crystal	system	method	remark	local moment μ(AlF) (within atomic spheres, t = 154.67 fs) [μB]
fluorinated α-Al2O3(0001), with 15.3 bridging F per nm²	recoil ejection of AlF from the surface, kick along the outward normal to the group AlF as a whole with ligands that it shared with its neighbours, which has 3 Al-O, 2 Al-F and 1 F-Al bonds to the surface and whose Al lies 0.84 Å below the highest atom, 1.37 nm² cell at 0 K, one trajectory after a recoil of 7.416 eV	r²SCAN molecular dynamics	may be off, as the trajectory didn't conserve energy well	0.00